Computed values

DFT (PBE) gives PtFe [I41/amd] a magnetization M of 1.63 Bohr magnetons per atom. Experiment gives PtFe (L1_0, P4/mmm) a saturation moment per atom of 1.7 μB (approximate value, magnetometry).
DFT (PBE) gives NiCoFe₁₄ [Cmmm, no. 65] ((001) plane strained biaxially by -1.5%, remaining dimensions unchanged) a magnetization M of 2.24 Bohr magnetons per atom.
PBE+D3(BJ) predicts that VBiAs₂Cl₂ [Pm, no. 6] has a magnetization M of 0.30 Bohr magnetons per atom.
rev-vdW-DF2 predicts that ZnFeSe2 [P-4m2] (remark: not the ground state) has a magnetization M of 0.98 Bohr magnetons per atom.
PBE+D3(BJ) gives W3VS8 [P-6m2] a magnetization M of 0.06 Bohr magnetons per atom.
PW91 predicts that a 2D slab of FeScCl₆ (strained -1% along both in-plane axes) has a magnetization M of 0.62 Bohr magnetons per atom.
DFT (PBEsol) predicts that Al₃Co₃MoTi [R-3m, no. 166] has a magnetization M of 0.14 Bohr magnetons per atom.
DFT (PBEsol) gives CsCl-type MnHg [Pm-3m] (remark: not the ground state) a magnetization M of 1.86 Bohr magnetons per atom.
vdW-DF-cx gives CoCu2 [I4/mmm] (-1% biaxial strain in the (110) plane) a magnetization M of 0.51 Bohr magnetons per atom.
DFT (PBE) predicts that Zn₁₃Fe [C2/m, no. 12] ((001)-plane biaxial strain: -1%) has a magnetization M of 0.05 Bohr magnetons per atom.
DFT (PBEsol) gives CuCoTi₂ [P4/mmm, no. 123] ((100) plane strained biaxially by +1%, remaining dimensions unchanged) (remark: doubtful) a magnetization M of 0.08 Bohr magnetons per atom.
DFT (PBE) gives TiTaN₂ [P-6m2, no. 187] a magnetization M of 0.21 Bohr magnetons per atom.
DFT (PBEsol) gives Mn₃ZnO₇ [R-3, no. 148] a magnetization M of 0.82 Bohr magnetons per atom.
vdW-DF predicts that PtFe₂ [R32, no. 155] (cell parameters taken from Ru₂Pt) has a magnetization M of 2.00 Bohr magnetons per atom.
WC gives La2Ru3Fe3Si4 [P2/m] (-1.5% uniaxial strain along [010]) a magnetization M of 0.31 Bohr magnetons per atom.
DFT-LDA gives AlRu₂Mn [I4/mmm, no. 139] ((001)-plane biaxial strain: -1%) a magnetization M of 0.00 Bohr magnetons per atom.
BLYP gives MnSe [R-3m] (at 6 GPa) a magnetization M of 0.00 Bohr magnetons per atom.
HSEsol predicts that SnCuO₃ [R32, no. 155] has a magnetization M of 0.20 Bohr magnetons per atom.
SCAN gives TiFeLaCaO₆ [F-43m, no. 216] (remark: doubtful: the run may have ended in a false, metastable or unconverged electronic or spin state) a magnetization M of 0.23 Bohr magnetons per atom.
PBE+U predicts that FeMn₂Rb₃F₉ [P6₃/mmc, no. 194] has a magnetization M of 0.00 Bohr magnetons per atom.
PBE+U predicts that trirutile Ta₂CoO₆ has a magnetization M of 0.33 Bohr magnetons per atom.
DFT (PBEsol) gives NiCo₅Fe₂ [P4/mmm, no. 123] a magnetization M of 1.67 Bohr magnetons per atom.
DFT-LDA gives AsMnSe₃ [C2/m, no. 12] a magnetization M of 0.00 Bohr magnetons per atom.
RPBE gives VWSe₄ [P2₁/c, no. 14] (magnetic ordering: ferromagnetic) a magnetization M of 0.22 Bohr magnetons per atom.